Calculated properties

CuTiTaS4 (space group Imma, #74)
functional: DFT (r2SCAN)
average volume per atom: 18 Å³/atom

AuCrO4 (space group P2_1/m, #11)
functional: r²SCAN+U
average volume per atom: 15 Å³/atom

BaHoIO6 (space group P312, #149)
functional: DFT (r2SCAN)
average volume per atom: 17 Å³/atom

TlAgCoCl4 (space group I-4)
functional: r²SCAN+U+rVV10
average volume per atom: 29 Å³/atom